First-principles data

At the ωB97M-V/SMD//B3LYP-D4 level, the Si(GeH₃)(OH)₂-GeH₃ + H₂O₂ reaction in water (Si–Ge bond oxidation, cluster model of SiGe) (2 further explicit waters, etchant at 1 mol/L, multistep oxidation) (remark: this method missed its lab check) shows an electronic energy ΔE of the prereaction complex referenced to the free reactants of -39.7 kJ/mol, a ΔE_elec of TS1 (Si–O formation, 2 H transfers) vs. separated reactants of 49.9 kJ/mol, an electronic energy ΔE of the addition intermediate referenced to the free reactants of 11.2 kJ/mol, a ΔE(TS2) relative to separated reactants, Ge-O formation with Si-Ge and O-O cleavage and H transfer of 30.5 kJ/mol and a ΔEel(separated reactants → product complex) of -518.4 kJ/mol.
According to ωB97M-V/SMD//B3LYP-D4, H₃PO₄-assisted hydrolysis of the Ge–Ge bond in the germanium cluster model GeH(OH)₂-GeH₃ in aqueous solution (3 further explicit waters, etchant at 1 mol/L, direct path with no adduct) (remark: this method missed its lab check) has an electronic energy ΔE of the prereaction complex referenced to the free reactants of -49.0 kJ/mol, an electronic energy of the first transition state relative to the separated reactants (Ge-O forms, Ge-Ge breaks and H transfer) of 96.8 kJ/mol, an electronic energy change from the separated reactants to the intermediate in which the bond is broken and the central atom bears a new group of 89.6 kJ/mol, an electronic energy ΔE of the second TS (transfer of 2 H) measured from the separated reactants of 102.0 kJ/mol and a ΔEel(separated reactants → product complex) of -37.9 kJ/mol.
At the ωB97M-V/SMD//B3LYP-D4 level, the reaction of the silicon oxynitride model cluster Si(OSiH₃)(NH₂)₂-NHSiH₃ with aqueous H₂PO₄⁻ to break the Si–N bond (3 further explicit waters, etchant at 1 mol/L, associative path) (remark: this method missed its lab check) shows an electronic energy ΔE of the prereaction complex referenced to the free reactants of -48.3 kJ/mol, an electronic energy change from the separated reactants to the first transition state (forming the Si-O bond) of -34.4 kJ/mol, an Eel(INT1, adduct) − Eel(separated reactants) of -99.3 kJ/mol, a second-step (H transfer) transition-state electronic energy relative to the reactants at infinite separation of -62.6 kJ/mol, an electronic energy of the second intermediate (adduct) relative to the isolated reactants of -89.4 kJ/mol and an electronic energy of TS3 (Si-N bond cleavage) relative to the separated reactants of -60.4 kJ/mol.
According to ωB97M-V/SMD//B3LYP-D4, aqueous-phase Ge–H bond breaking by the NH₂O⁻ ion in GeH(GeH₃)₂-H (a molecular model of germanium) (3 further explicit waters, etchant at 1 mol/L, associative path) (remark: this method missed its lab check) has an electronic energy ΔE of the prereaction complex referenced to the free reactants of -25.9 kJ/mol, an electronic energy ΔE of the addition intermediate referenced to the free reactants of 20.6 kJ/mol, an electronic energy of the second transition state relative to the separated reactants (Ge-H breaks and 2 H transfers) of 77.3 kJ/mol and a ΔEel(separated reactants → product complex) of -8.7 kJ/mol.
According to ωB97M-V/SMD//B3LYP-D4, F⁻-induced Si–O bond scission in the SiGe model cluster SiH₂(GeH₃)-OH in water (3 further explicit waters, etchant at 1 mol/L, associative path) (remark: this method missed its lab check) has an electronic energy ΔE of the prereaction complex referenced to the free reactants of -43.7 kJ/mol and an electronic energy ΔE of the addition intermediate referenced to the free reactants of -41.5 kJ/mol.
At the ωB97M-V/SMD//B3LYP-D4 level, acid hydrolysis of the In–P bond in the InP cluster model In(OH)₂(H₂O)-PH₂ by aqueous H₃O⁺ (4 further explicit waters, etchant at 1 mol/L, hydrolysis) (remark: this method missed its lab check; includes the metal's uptake of water; the metal may hold too few waters) shows an electronic energy ΔE of the prereaction complex referenced to the free reactants of -125.1 kJ/mol, an electronic energy of transition state 1 (H transfer) vs. separated reactants of -19.2 kJ/mol, an electronic energy of the intermediate relative to the separated reactants (with the bond whole and no new group other than water on the metal) of -84.6 kJ/mol, a relative electronic energy of TS2 (In-P scission, separated reactants as zero) of -68.3 kJ/mol and a ΔEel(separated reactants → product complex) of -81.6 kJ/mol.